## low-density amorphous InGaZnO4 (5.53 g/cm³), O atom (bonded to 1 In and 2 Ga; 1.97 Å from the defect) at interstitial H (charge -1; as a hydroxyl; nearest metals Ga at 2.3 Å, Ga at 2.4 Å, Ga at 3.0 Å, Ga at 3.0 Å and Ga at 3.1 Å)
r2SCAN results
remark: such values missed their lab check; a learned potential made the glass; metals trap two of the electrons, and in HSE06 such forms are almost never as stable as charge +1; includes a lasting rearrangement of the glass
oxygen-17 quadrupolar coupling C_Q: 4.39 MHz
asymmetry parameter η of the electric field gradient tensor: 0.60